- Ba2CoO3Br [#129]: a learned potential, harmonic, on a structure that the potential relaxed and DFT didn't wavenumber of the lowest-lying q = 0 optical phonon computed with an ML potential (negative for an unstable mode) 38 1/cm, highest zone-centre mode wavenumber from an ML force field neglecting LO/TO splitting 650 1/cm, lowest cell-doubling zone-boundary phonon frequency (MLIP, imaginary modes shown as negative) 23 1/cm, largest imaginary phonon frequency from a machine-learning potential (given as negative, 0 if none) 0 1/cm, highest phonon wavenumber calculated with a machine-learning force field 650 1/cm, ⟨ωph⟩ (ML potential) 225 1/cm
- NaLaFeNbO6 [#4]: r2SCAN+U net spin moment 0.00 μB per atom
- alpha-Na2CO3: HSE06 calculated energy band gap 5.13 eV
- B2 RhBe: r2SCAN, harmonic r2SCAN wavenumber of the lowest Γ-point optical phonon (negative when imaginary) 428 1/cm, r2SCAN wavenumber of the highest optical mode at Γ excluding the non-analytical term 428 1/cm, softest cell-doubling zone-boundary phonon in r2SCAN (imaginary frequencies given as negative) 121 1/cm, wavenumber of the largest imaginary mode at the r²SCAN level (written as negative, 0 if absent) 0 1/cm, r²SCAN maximum phonon frequency ω_max 463 1/cm, mean vibrational frequency from the r²SCAN functional 294 1/cm
- NaPd2AlO6 [#162]: r2SCAN+rVV10 volume per atom 12.9 Å3/atom
- CrGeO4 [#8]: r2SCAN+U volume per atom 9.4 Å3/atom
- Co2ZrPb [#225]: PBE calculated energy band gap 0.00 eV
- KNaCoN [#47]: r2SCAN net spin moment 0.00 μB per atom